The (110) surface of Ga2MoO6 in P42/mnm was studied in r²SCAN+rVV10, where its depth of the valence band maximum below the vacuum level in semilocal DFT equals 7.82 eV and its electron affinity E_ea calculated with a semilocal XC functional equals 6.82 eV.

Within r²SCAN+rVV10, a (110)-oriented surface of KBaPtBi intermetallic in Ama2 (remark: a learned potential puts a cut that couldn't be used 0.22 J/m² lower; the crystal distorts in a learned potential) is found to have a depth of the valence band maximum below the vacuum level in semilocal DFT of 2.68 eV and an electron affinity E_ea calculated with a semilocal XC functional of 2.24 eV.

The (0001) surface of Sr2TeBr2 in P-3m1 was studied in r²SCAN+rVV10, where its depth of the valence band maximum below the vacuum level in semilocal DFT equals 6.10 eV and its electron affinity E_ea calculated with a semilocal XC functional equals 2.80 eV.

Within r2SCAN, the (010) surface of CsAgF4 in Cmc21 is found to have a depth of the valence band maximum below the vacuum level in semilocal DFT of 8.00 eV and an electron affinity E_ea calculated with a semilocal XC functional of 5.64 eV.

Within r²SCAN+rVV10, a (11-20)-oriented LiCaTeI surface in P-3m1 (atoms: as cut, against: InP) is found to have a depth of the valence band maximum below the vacuum level in semilocal DFT of 4.96 eV, an electron affinity E_ea calculated with a semilocal XC functional of 1.81 eV, a conduction-band discontinuity ΔE_C with respect to InP (no hybrid-functional correction) of 2.51 eV, a hole barrier height Φ_h from InP (semilocal DFT) of -0.42 eV and a minimum band offset relative to InP (semilocal DFT) of -0.42 eV.

Within r²SCAN+rVV10, a (110)-oriented CsIrAs2Se6 surface in C2/m (atoms: as cut) is found to have a depth of the valence band maximum below the vacuum level in semilocal DFT of 3.63 eV and an electron affinity E_ea calculated with a semilocal XC functional of 3.11 eV.

a (001)-oriented Bi5SbO8(NO3)4 surface in P2 (atoms: as cut) was studied in r²SCAN+rVV10, where its depth of the valence band maximum below the vacuum level in semilocal DFT equals 8.16 eV and its electron affinity E_ea calculated with a semilocal XC functional equals 5.74 eV.

Within r²SCAN+rVV10, a (110)-oriented chalcopyrite cadmium germanium arsenide surface in I-42d (against: TiO2) is found to have a depth of the valence band maximum below the vacuum level in semilocal DFT of 4.97 eV and an electron affinity E_ea calculated with a semilocal XC functional of 4.81 eV.

Within r²SCAN+rVV10, a (100)-oriented surface of lead titanium oxide Pb3Ti2O7 in Cmc21 (atoms: as cut, against: water) is found to have a depth of the valence band maximum below the vacuum level in semilocal DFT of 4.87 eV and an electron affinity E_ea calculated with a semilocal XC functional of 2.25 eV.

A (001)-oriented surface of cesium lead copper fluoride Cs3Pb4CuF12 in I-42m was studied in r2SCAN (remark: a learned potential puts a cut that couldn't be used 0.08 J/m² lower; the crystal distorts in a learned potential), where its depth of the valence band maximum below the vacuum level in semilocal DFT equals 3.42 eV and its electron affinity E_ea calculated with a semilocal XC functional equals 2.38 eV.

Within r2SCAN, the (011) surface of Cs8Pb7SnO12 in Pm (remark: a learned potential puts a cut that couldn't be used 0.31 J/m² lower) is found to have a depth of the valence band maximum below the vacuum level in semilocal DFT of 3.73 eV and an electron affinity E_ea calculated with a semilocal XC functional of 1.04 eV.

The (111) surface of InBrCl2 in Fddd (against: GaN) was studied in r²SCAN+rVV10, where its depth of the valence band maximum below the vacuum level in semilocal DFT equals 8.29 eV and its electron affinity E_ea calculated with a semilocal XC functional equals 4.76 eV.

The (0001) surface of FrRbS in R-3m was studied in r²SCAN+rVV10, where its depth of the valence band maximum below the vacuum level in semilocal DFT equals 2.59 eV and its electron affinity E_ea calculated with a semilocal XC functional equals 0.71 eV.

The (100) surface of Al2Ge2TeO10 in P42/mnm was studied in r²SCAN+rVV10, where its depth of the valence band maximum below the vacuum level in semilocal DFT equals 8.72 eV and its electron affinity E_ea calculated with a semilocal XC functional equals 6.17 eV.

a (100)-oriented ordered W0.5Mo0.5O3 surface in P21/m was studied in r²SCAN+rVV10, where its depth of the valence band maximum below the vacuum level in semilocal DFT equals 8.73 eV and its electron affinity E_ea calculated with a semilocal XC functional equals 7.11 eV.

Within r²SCAN+rVV10, a (0001)-oriented surface of potassium lutetium oxide KLuO2 in R-3m is found to have a depth of the valence band maximum below the vacuum level in semilocal DFT of 1.09 eV and an electron affinity E_ea calculated with a semilocal XC functional of -3.10 eV.

Within r²SCAN+rVV10, a (0001)-oriented CsGa(SeO4)2 surface in P-3 (against: Si) is found to have a depth of the valence band maximum below the vacuum level in semilocal DFT of 5.96 eV and an electron affinity E_ea calculated with a semilocal XC functional of 1.93 eV.

Within r²SCAN+D3, a (001)-oriented Cd4(NO3)F7 surface in C2/m is found to have a depth of the valence band maximum below the vacuum level in semilocal DFT of 8.38 eV and an electron affinity E_ea calculated with a semilocal XC functional of 6.65 eV.

Within r2SCAN, a (001)-oriented Ba4Sr3O2(O2)5 surface in I4/mmm (remark: from the mean of two faces 0.3 eV apart; the crystal distorts in a learned potential) is found to have a depth of the valence band maximum below the vacuum level in semilocal DFT of 4.60 eV and an electron affinity E_ea calculated with a semilocal XC functional of 1.90 eV.

a (0001)-oriented Li2CaOS surface in P63/mmc was studied in r²SCAN+rVV10 (remark: from the mean of two faces 0.7 eV apart; about 0.6 eV more on a face of like energy), where its depth of the valence band maximum below the vacuum level in semilocal DFT equals 4.50 eV and its electron affinity E_ea calculated with a semilocal XC functional equals 0.20 eV.

Within r2SCAN, a (0001)-oriented CaY3BiSi3O13 surface in P-3 is found to have a depth of the valence band maximum below the vacuum level in semilocal DFT of 5.96 eV and an electron affinity E_ea calculated with a semilocal XC functional of 1.33 eV.

Within r2SCAN, a (010)-oriented surface of calcium dysprosium niobium oxide Ca2DyNbO6 in Pc (against: GaAs) (remark: 4f levels left out) is found to have a depth of the valence band maximum below the vacuum level in semilocal DFT of 6.42 eV and an electron affinity E_ea calculated with a semilocal XC functional of 2.13 eV.

Within r²SCAN+rVV10, the (110) surface of HgGa2S4 in I-4 (remark: a learned potential puts a cut that couldn't be used 0.12 J/m² lower) is found to have a depth of the valence band maximum below the vacuum level in semilocal DFT of 7.14 eV and an electron affinity E_ea calculated with a semilocal XC functional of 4.98 eV.

Within r²SCAN+rVV10, a (010)-oriented surface of indium niobium molybdenum oxide InNbMoO7 in Pca21 is found to have a depth of the valence band maximum below the vacuum level in semilocal DFT of 8.98 eV and an electron affinity E_ea calculated with a semilocal XC functional of 6.24 eV.